Simulation summary

Task: estimate the DFT-PBEsol result for the band of the scissor of CH2 bonded to C and N (mixed with the antisymmetric deformation of CH3 bonded to C; antisymmetric deformation of CH3 bonded to N; 2 modes per cell) at the reacting site after the step Hf(NEtMe)4 → Hf(NEtMe)3* + NEtMe* on bare Si(100), with buckled dimers (p(2×2)) (1.2 nm² cell) (remark: the product may have lower forms).
Answer: harmonic freq. (intensity-weighted avg.) 1385 cm⁻¹